Computed values

[ωB97X-D3(BJ)] gaseous Mo(PhEt)2⁺, doublet, cation of: bis(ethylbenzene)molybdenum: zero-point energy = 8.737 eV
[ωB97X-D3(BJ)] gaseous POBr⁺, doublet, cation of: bromooxophosphorus: zero-point energy = 0.123 eV
[ωB97X-D3(BJ)] gaseous Sn(O2CH), name: (formato)tin: zero-point energy = 0.634 eV, lowest harmonic wavenumber = 250 cm-1, highest harmonic wavenumber = 3094 cm-1
[ωB97X-D3(BJ)] gaseous HfCp, name: (cyclopentadienyl)hafnium: zero-point energy = 2.273 eV
[ωB97X-D3(BJ)] gaseous ReCl5⁻, quartet, anion of: rhenium pentachloride: zero-point energy = 0.163 eV, lowest harmonic wavenumber = 59 cm-1, highest harmonic wavenumber = 404 cm-1
[ωB97X-D3(BJ)] gaseous ReO2Cl2⁻, singlet, anion of: dichlorodioxorhenium: zero-point energy = 0.229 eV, lowest harmonic wavenumber = 118 cm-1, highest harmonic wavenumber = 1044 cm-1
[ωB97X-D3(BJ)] gaseous i-C4H10⁺, doublet, cation of: isobutane: zero-point energy = 3.440 eV
[ωB97X-D3(BJ)] gaseous Rh(Me-amd)(C2H4)2⁻, doublet, anion of: (N,N'-dimethylacetamidinato)bis(ethylene)rhodium: zero-point energy = 6.423 eV
[ωB97X-D3(BJ)] gaseous Zn(OiPr)⁺, singlet, cation of: isopropoxozinc (remark: the ion is at best metastable): zero-point energy = 2.643 eV
[ωB97X-D3(BJ)] gaseous GeH3(NEtMe)⁺, doublet, cation of: (ethylmethylamino)germane: zero-point energy = 3.653 eV
[ωB97X-D3(BJ)] gaseous Ir(chd)⁺, singlet, cation of: (1,3-cyclohexadiene)iridium: zero-point energy = 3.451 eV
[ωB97X-D3(BJ)] gaseous Ru(CO)3(NMe3)⁺, doublet, cation of: tricarbonyl(trimethylamine)ruthenium: zero-point energy = 4.086 eV
[ωB97X-D3(BJ)] gaseous PtMe(cod)⁻, singlet, rearranged, anion of: (1,5-cyclooctadiene)(methyl)platinum: zero-point energy = 5.886 eV
[ωB97X-D3(BJ)] gaseous SiH2(nBu)⁺, singlet, cation of: butyldihydridosilicon: zero-point energy = 3.826 eV
[ωB97X-D3(BJ)] gaseous GaBr3(PMe3)⁺, doublet, cation of: tribromo(trimethylphosphine)gallium: zero-point energy = 3.186 eV
[ωB97X-D3(BJ)] gaseous Ni(iPr-amd)⁻, singlet, rearranged, anion of: (N,N'-diisopropylacetamidinato)nickel (remark: lacks the spin-orbit correction): zero-point energy = 6.626 eV